First-principles data

- Y2MgRu (P4/mmm): r2SCAN shortest Y–Ru bond length 2.93 Å, nearest-neighbour spacing d(Mg–Mg) 3.44 Å
- Mn2S3 (C2/m): r2SCAN mean atoms-in-molecules (AIM) charge on Mn 1.35 e, mean atoms-in-molecules (AIM) charge on S -0.90 e
- CdNaSb (Pnma): r2SCAN+rVV10 shifted to the HSE06 gap long-wavelength refractive index 3.62, clamped-ion dielectric permittivity ε(∞) 13.1, real part of the complex refractive index at 589 nm 4.24, optical anisotropy Δn in the long-wavelength limit 0.339, optical anisotropy Δn (589 nm) 0.570, direct optical absorption onset E_onset at 1 μm⁻¹ 0.90 eV
- C24H22CuN4O10S2 (P-1): r2SCAN+rVV10 shortest H–O bond length 0.97 Å, shortest N–H bond length 1.03 Å, shortest H–C bond length 1.08 Å, shortest C–O bond length 1.25 Å, shortest N–C bond length 1.33 Å, nearest-neighbour spacing d(C–C) 1.38 Å
- Sn5AuSe4 (I4/mmm): r2SCAN+rVV10 Bader volume averaged over Au sites 27.7 Å3, Bader volume averaged over Sn sites 22.7 Å3, Bader volume averaged over Se sites 28.7 Å3
- dipalladium silicide (P-62m): HSE06 calculated VBM–CBM gap 0.00 eV; vs expt.: band gap = 0 eV (a metal, no gap)
- CH4MoN2O4 (P2/c): r2SCAN+rVV10 Mo 4d PDOS per atom integrated over occupied states 3.4, normalized first moment of the occupied Mo 4d projected density of states about the VBM -4.03 eV, C 2p PDOS per atom integrated over occupied states 1.6, normalized first moment of the occupied C 2p projected density of states about the VBM -6.15 eV, O 2p PDOS per atom integrated over occupied states 4.7, normalized first moment of the occupied O 2p projected density of states about the VBM -2.59 eV
- Pd2ScLa (R-3m): r2SCAN spectral width of the hyperbolic regime 0.00 eV, mean imaginary part of the interband dielectric function from 800 to 2500 nm 28
- FeMgP2O7 (P-1): r2SCAN+U modulus of rigidity 59.1 GPa, elastic modulus 151 GPa, ν 0.28, volumetric mass density 3.48 g/cm^3, bulk modulus −V(∂P/∂V) 108 GPa, universal elastic anisotropy index 0.92
- C9H19O5P (P-1): r2SCAN+rVV10 shifted to the HSE06 gap long-wavelength refractive index 1.63, clamped-ion dielectric permittivity ε(∞) 2.65, real part of the complex refractive index at 589 nm 1.64, optical anisotropy Δn in the long-wavelength limit 0.023, optical anisotropy Δn (589 nm) 0.023, Abbe number (νd) 70
- Sc2AcRb3Te6 (C2/m): r2SCAN+rVV10 energy above the convex hull 29 meV/atom, cohesive energy per atom 4.02 eV per atom, volumetric mass density 5.03 g/cm^3, E_form (SOC) -1.534 eV per atom
- Mg5Au3 (I4/mcm): r2SCAN modulus of rigidity 32.4 GPa, elastic modulus 85.1 GPa, ν 0.31, volumetric mass density 7.90 g/cm^3, bulk modulus −V(∂P/∂V) 76.2 GPa, universal elastic anisotropy index 1.3
- Zr3Se4 (P63/m): r2SCAN+rVV10 volume 25.1 Å^3/atom
- RhCoMg4La2 (Amm2): r2SCAN C44 23.3 GPa, C55 30.4 GPa, C66 52.1 GPa
- Ga4Bi3As (P-43m): r2SCAN+rVV10 N(EF) including spin-orbit coupling 0.06 per eV per atom
- In7Ba2Ge (P-4m2): r2SCAN interband ε2 at 0.5 eV 43, interband ε2 at 0.75 eV 32, interband ε2 at 1 eV 28, interband ε2 at 1.25 eV 29, interband ε2 at 1.5 eV 27, interband ε2 at 2 eV 23
- SnRbS4 (P21/c): r2SCAN+rVV10 calculated smallest direct gap 1.78 eV, calculated fundamental gap including spin–orbit effects 1.75 eV; vs expt.: SnRbS4 (α): band gap = 2.22 eV (monoclinic)
- Ir2ErSi2 (I4/mmm): r2SCAN Fermi-level density of states 0.35 per eV per atom
- Zn8PdNi2 (C2/m): r2SCAN Bader volume averaged over Ni sites 12.8 Å3, Bader volume averaged over Pd sites 17.5 Å3, Bader volume averaged over Zn sites 12.5 Å3
- Zn2Fe6CN (C2/m): r2SCAN Bader volume averaged over Fe sites 11.1 Å3, Bader volume averaged over Zn sites 13.9 Å3, Bader volume averaged over C sites 9.1 Å3, Bader volume averaged over N sites 8.7 Å3
- Pd2TeSe6 (P-31m): r2SCAN+rVV10 (remark: metallic, and in good metals electrons carry most of the heat) Pugh's ratio B/G 2.50, longitudinal acoustic velocity 3.74 km s⁻¹, transverse sound velocity 1.91 km s⁻¹, average acoustic velocity 2.14 km s⁻¹, ΘD 230 K, minimum lattice thermal conductivity κ_min 0.55 W/m-K
- Y2Ni2Ag3 (Cmmm): r2SCAN N_4d(EF) of Y in states/(eV·Y atom) 0.54, N_3d(EF) of Ni in states/(eV·Ni atom) 0.57, N_4d(EF) of Ag in states/(eV·Ag atom) 0.031
- Cs2VSe2S (C2/m): r2SCAN+rVV10 DOS effective mass md* of the conduction band 3.7 m_0, conduction band effective density of states Nc at 300 K 1.8e+20 cm⁻³, E_CB2 − E_CB1 0.42 eV, mh* 5.8 m_0, density of states effective mass of holes 8.9 m_0, 300 K effective density of valence-band states NV 6.7e+20 cm⁻³
- TlAsClF3 (P-1): r2SCAN heat of formation -1.91 eV per atom